DFT results

crystal	symmetry	system	theory	remark	E_vac − E_VBM [eV]	measured
rock-salt CsI(001) surface	-	7.6 Å film	HSE06@PBE	-	6.12	CsI (Pm-3m): ionisation energy 6.4 eV (photoemission threshold)
NaH	Fm-3m	(110) surface, 5.1 Å film	DFT (PBE)	-	3.87	-
Sn2S3Se	-	Zr atom occupying a Sn lattice site (next to 5 S and 1 Se) in a sheet, 1 in 12	DFT (r2SCAN)	-	6.46	-
BiInSb2Te6	Cm	sheet, 1 layer	PBE+D3(BJ)	doubtful	4.93	-
orthorhombic RbKCu2O4(010) surface	Amm2, #38	4.7 Å film	PW91	-	3.00	-
BiAsO4	I41/a	(001) surface, 8.9 Å film	DFT (PBE)	-	7.28	-
antifluorite Mg2Sn	Fm-3m	(111) surface, 3.9 Å film	optB88-vdW	-	3.21	-
Mo3SSe3Te2	Cm	sheet, 2 layers	HSE06@PBE	doubtful	5.21	-
trigonal Cd2SeTe(11-20) surface	P3m1, #156	6.6 Å film	DFT-LDA	-	5.78	-
orthorhombic GaAlN2(100) surface	Pmn21, #31	4.8 Å film	DFT (PBE)	-	5.45	-
monoclinic WMo3O12	Cm, #8	nanosheet, 1 layer	DFT (PBE)	doubtful	8.53	-
2H-GaSb(11-20) surface	-	4.3 Å film	DFT (PBEsol)	-	5.11	GaSb (F-43m): ionisation energy 4.91 eV
trigonal Mg2ZnSTe2(11-20) surface	P3m1, #156	6.5 Å film	PBE+D3(BJ)	-	5.56	-
RbSbF6	R-3	(11-20) surface, 11.6 Å film	DFT-LDA	-	9.94	-
rock-salt CaSe(001) surface	Fm-3m, #225	11.8 Å film	DFT (r2SCAN)	-	5.02	-
In2TeSe	R3m	sheet, 1 layer	revPBE+D3	doubtful	5.68	-
CrBr3	R-3	sheet, 1 layer	HSEsol	-	7.55	-
monoclinic Mg2CdHgTe4(010) surface	Cm, #8	4.7 Å film	HSE06@PBE	-	6.04	-
monoclinic Hf4PtS8Se2	Cm, #8	nanosheet, 2 layers	DFT (PBE)	doubtful	5.95	-
BiSbTe3	-	nanosheet	vdW-DF2	-	5.33	-
α-quartz BeF2(0001) surface	P3121, #152	5.2 Å film	DFT (PBEsol)	-	9.55	-
Ga2NP	R3m	(11-20) surface, 7.0 Å film	r2SCAN+rVV10	-	5.55	-
GaAl2P3	P3m1	(11-20) surface, 3.9 Å film	revPBE	-	5.70	-
tetragonal Ga2InPAs2(100) surface	I-4m2, #119	8.1 Å film	PBE+D3(BJ)	-	4.81	-
monoclinic SbBr3	C2/m, #12	nanosheet, 1 layer	PBEsol+D3(BJ)	-	6.71	-
θ-Al2O3(100) surface	C2/m, #12	5.7 Å film	DFT (PBEsol)	-	7.04	-
MoSeTe	P-3m1	sheet, 1 layer	RPBE	doubtful	5.34	-
rhombohedral Ga2TeSe	R3m, #160	nanosheet, 4 layers	rSCAN	doubtful	4.41	-
CdI2-type MgBr2	P-3m1, #164	nanosheet, 1 layer	r2SCAN+D3(BJ)	-	7.72	-
wurtzite InSb(11-20) surface	-	4.7 Å film	DFT (PBE)	-	5.00	InSb (F-43m): ionisation energy 4.9 eV
rhombohedral BeCdSSe(11-20) surface	R3m, #160	5.8 Å film	DFT (PBEsol)	-	6.03	-
wurtzite ZnSe(11-20) surface	-	4.0 Å film	PBE0@PBE	-	7.12	ZnSe (phase not stated): ionisation energy 6.82 eV (photothreshold)